{"compound": "KAgHfF6", "space_group": "P312, No. 149", "method": "DFT-HSE06", "calculated band gap [eV]": 5.40}
{"compound": "Mg2HgZnTe4", "space_group": "Pmm2, No. 25", "method": "r2SCAN+D3(BJ)", "calculated band gap [eV]": 1.41}
{"compound": "SrTiV2O8", "space_group": "P-3m1", "method": "r2SCAN0", "calculated band gap [eV]": 4.91}
{"compound": "Ga2AlP2Sb", "space_group": "I-4m2, No. 119", "system": "under 3 GPa", "method": "DFT-HSE06", "calculated band gap [eV]": 1.37}
{"compound": "NbIr", "space_group": "P2/m", "method": "DFT-HSE06", "calculated band gap [eV]": 0.00, "lab value": "NbIr (phase not stated): band gap 0 eV (a metal, no gap)"}
{"compound": "ScInAlN3", "space_group": "P3m1, No. 156", "system": "+1% isotropic strain within the (0001) plane", "method": "DFT-HSE06", "calculated band gap [eV]": 2.91}
{"compound": "Mg3Zn2S5", "space_group": "R3m, No. 160", "method": "PBEsol+D3(BJ)", "calculated band gap [eV]": 2.36}
{"compound": "Rb3PTe4", "space_group": "I-43m, No. 217", "method": "DFT-HSE06", "calculated band gap [eV]": 1.53}
{"compound": "CsO4Br", "space_group": "I41/amd", "method": "DFT-HSE06", "calculated band gap [eV]": 5.83}
{"compound": "Sr2HfZrO6", "space_group": "Cm, No. 8", "method": "DFT-r2SCAN", "calculated band gap [eV]": 4.31}
{"compound": "ZrTi2NbN4", "space_group": "P4/mmm, No. 123", "method": "DFT-r2SCAN", "calculated band gap [eV]": 0.00}
{"compound": "YTlSSe", "space_group": "P-6m2", "system": "-3.6% uniaxial strain along [0001]", "method": "DFT-HSE06", "calculated band gap [eV]": 1.72}
{"compound": "KRb3Cl4F4", "space_group": "Amm2", "method": "HSE03", "calculated band gap [eV]": 4.41}
{"compound": "La3SbBiAs", "space_group": "C2/c, No. 15", "system": "under 1 GPa", "method": "DFT-HSE06", "calculated band gap [eV]": 0.00}
{"compound": "Cd3Mg2S4Se", "space_group": "R3m, No. 160", "method": "DFT-r2SCAN", "calculated band gap [eV]": 1.62}
{"compound": "Hg5S3Te2", "space_group": "Imm2, No. 44", "system": "lattice fixed to that of Cd5S3Te2", "method": "revTPSS", "calculated band gap [eV]": 0.00}
{"compound": "Si3Ge5", "space_group": "P-43m", "method": "DFT-PBEsol", "calculated band gap [eV]": 0.30}
{"compound": "MgNi2In", "space_group": "P63/mmc", "method": "HSE12", "calculated band gap [eV]": 0.00}
{"compound": "K2TiNbO6", "space_group": "Fm-3m, No. 225", "method": "SCAN", "calculated band gap [eV]": 0.00}
{"compound": "rhombohedral Bi", "space_group": "R-3m", "system": "-1.6% biaxial strain in the (11-20) plane", "method": "r2SCAN+D4", "calculated band gap [eV]": 0.00, "lab value": "unstrained Bi (R-3m): smallest direct gap 0.01 eV (semimetal, gap at L point, approximate)"}
{"compound": "Al2S2Se", "space_group": "Imm2", "system": "on the lattice of Ga2S2Se", "method": "PBEsol+D3(BJ)", "calculated band gap [eV]": 1.13}
{"compound": "ScAlGe", "space_group": "P-62m, No. 189", "method": "DFT-r2SCAN", "calculated band gap [eV]": 0.00}
{"compound": "Al5P3As2", "space_group": "R3m, No. 160", "system": "+1.2% isotropic strain within the (0001) plane", "method": "DFT-HSE06", "calculated band gap [eV]": 2.14}
{"compound": "Li2HgSiSe2Te2", "space_group": "Fmm2, No. 42", "system": "shear strain of +2.4% between the [010] and [100] directions", "method": "DFT-PBEsol", "calculated band gap [eV]": 0.51}